First-principles data

According to ωB97X-D3(BJ), gaseous IrH2Cl2⁻ (singlet, anion of: dichlorodihydridoiridium) has a central atom–ligand distance d(Ir–H) of 1.530 Å, a central atom–ligand distance d(Ir–Cl) of 2.330 Å, a Cl–Ir–Cl angle of 167 °, a narrowest Cl–Ir–H angle of 94 °, a maximum Cl–Ir–H valence angle of 95 ° and a H–Ir–H angle of 88 °.

According to ωB97X-D3(BJ), the pre-reaction complex of the gas-phase ligand exchange IrH(CO)₄ + AlCl₃ → IrCl(CO)₄ + AlHCl₂ (spin-zero state) has a length of the Ir–H bond that is cleaved in the reaction of 1.62 Å, an Ir-H Mayer bond order (bond broken by the reaction) of 0.76, a length of the Al–Cl bond that is cleaved in the reaction of 2.13 Å, an Al-Cl Mayer bond order (bond broken by the reaction) of 1.09, a d(Ir–Cl) for the bond formed by the reaction of 3.79 Å and a Mayer bond order of the Ir–Cl bond formed in the reaction of 0.00.